- Ag2Sc2Te3Se in Pc: HSE06 computed energy band gap 2.41 eV
- PbTaNO2 in P4/mmm: r2SCAN formation energy from the elements -1.76 eV per atom
- Pd3Ga2 in P-3m1: PBEsol computed energy band gap 0.00 eV
- Lu3ZrAs4 in Cmmm, on the lattice of Y3ZrAs4: PET-OMat-S (machine-learned potential) compression modulus 74 GPa
- Tl2LiAlH6 in Fm-3m: SevenNet-l3i5 (machine-learned potential) (remark: without LO-TO splitting) maximum zone-center phonon frequency (no LO-TO splitting) 1526 1/cm
- hexagonal Mg2Ni in P6_222: r2SCAN near-Fermi-level density of states (DOS, window half-width ≈ 0.4 eV) 0.474 states/eV per atom
- ZrTi3V8N4 in I4mm: r2SCAN formation energy from the elements -0.99 eV per atom
- Sc5NiAg4 in P4/mmm: r2SCAN near-Fermi-level density of states (DOS, window half-width ≈ 0.2 eV) 0.749 states/eV per atom
- Ta2WSnS8 in Cm, pressurized to 4 GPa: r2SCAN+D3(BJ) V/N 18.5 Å3/atom
- V2NiRu7Si6 in Fmm2, (001)-plane biaxial strain: -1.5%: OFR2 near-Fermi-level density of states (DOS, window half-width ≈ 0.4 eV) 0.546 states/eV per atom
- C6H8As2 in P21/c, at 8 GPa: rVV10 computed energy band gap 0.77 eV
- Mg2Zn3SSe4 in R3m: PBEsol formation energy from the elements -0.91 eV per atom
- Al4B3As7 in Imm2: r2SCAN compression modulus 94 GPa
- In7GaP2As6 in Pmm2: r2SCAN V/N 27.0 Å3/atom
- zinc cyanamide (ZnCN2) in R-3m: rev-vdW-DF2 computed smallest valence-to-conduction band gap at the same k-point 3.220 eV
- GeBi2Se2Te2 in R-3m, pressurized to 2 GPa: r2SCAN+rVV10 near-Fermi-level density of states (DOS, window half-width ≈ 0.2 eV) 0.427 states/eV per atom